Simulation summary

Calculations on HfZrSTeSe2 [Pm] (-1.5% biaxial strain in the (100) plane) with DFT (LDA) yield a calculated band gap E_g of 0.00 eV. With rVV10, we obtain for C20H16Br2 [P-1] (+0.8% biaxial strain parallel to (001)) a strain energy of 0.095 meV per atom and a mean in-plane stress (negative in compression) of 0.194 GPa. Calculations on PbB2O4 [Cccm] with DFT-PBEsol yield an optical constant k at λ = 193 nm of 1.177. With DFT-PBEsol, we obtain for Zr5SnSi2 [I4/mcm] an enthalpy of formation of -0.82 eV/atom. Calculations on GeBr2 [P-3m1] with rev-vdW-DF2 yield an elastic constant C33 of 23.20 GPa, an elastic constant C44 of 6.92 GPa and a ν_H of 0.274. With PET-OMAD-S (machine-learned potential), we obtain for Ag2CdSiSeTe3 [Aem2] (Cm order with 42% unlike pairs) a Hill shear modulus of 14.56 GPa, a Young's modulus (Voigt–Reuss–Hill average) of 39.60 GPa, an ω_max(Γ) of the simulation cell of 368.5 cm^-1, an E − E(Cm order, 50% unlike pairs) of 0.780 meV per atom, a ν_H of 0.360 and a polycrystalline P-wave velocity of 3.381 km s⁻¹. Calculations on Ba3Sc2ZrO9 [P-3m1] with vdW-DF-cx yield a density of states within about 0.4 eV of the Fermi energy of 0.800 states/eV per atom. With PBEsol+SOC, we obtain for Zr5Au3 [P4/mmm] a density of states within about 0.2 eV of the Fermi energy of 0.763 states/eV per atom. With DFT-PBEsol, we obtain for MgCdS2 [P3m1] a directionally averaged hole effective mass (harmonic mean) of 0.505 m_0. With DFT-PBEsol, we obtain for TiNb2WCo2 [I4mm] (+3% biaxial strain parallel to (001)) a density of states within about 0.4 eV of the Fermi energy of 1.151 states/eV per atom, a strain energy of 30.33 meV per atom and a mean in-plane stress (negative in compression) of 10.67 GPa. With DFT-PBEsol, we obtain for CaRhO [P42/mmc] a min. optical phonon freq. at Γ (imag. as negative) of 74.77 cm^-1, a refractive index n (λ = 193 nm) of 1.848 and an optical constant k at λ = 193 nm of 1.104. Calculations on C15 ZrMo2 with vdW-DF-cx yield a calculated band gap E_g of 0.00 eV. Experimentally, it has a band gap of 0 eV (Laves, a metal, no gap). With SevenNet-0 (machine-learned potential), we obtain for Ti2Cu2WRu3 [P4mm] (in the unit cell of Ta2Ti2WRu3) an elastic constant C44 of 31.83 GPa, a ν_H of 0.399, a polycrystalline P-wave velocity of 4.191 km s⁻¹, a polycrystalline transverse sound velocity of 1.722 km s⁻¹ and a Debye temperature (elastic) of 231.1 K. With OFR2, we obtain for La2N3 [P-3m1] a calculated band gap E_g of 0.00 eV. With r2SCAN+rVV10, we obtain for In2ZrI6 [R-3] (remark: doubtful) a directionally averaged hole effective mass (harmonic mean) of 0.712 m_0. Calculations on HgZn3Se4 [P-4m2] with HSEsol yield a volume per atom of 23.7 Å³ per atom.